Calculated properties

gaseous GeH3(OiPr), name: isopropoxygermane | G0W0@ωB97X-D3(BJ)//ωB97X-D3(BJ) | negative of the energy of occupied level 1 relative to vacuum, counted from the highest, degenerate levels grouped 10.2 eV | negative of the energy of occupied level 2 relative to vacuum, counted from the highest, degenerate levels grouped 10.9 eV | negative of the energy of occupied level 3 relative to vacuum, counted from the highest, degenerate levels grouped 12.2 eV | negative of the energy of occupied level 4 relative to vacuum, counted from the highest, degenerate levels grouped 12.5 eV | negative of the energy of occupied level 5 relative to vacuum, counted from the highest, degenerate levels grouped 12.9 eV | negative of the energy of occupied level 6 relative to vacuum, counted from the highest, degenerate levels grouped 13.5 eV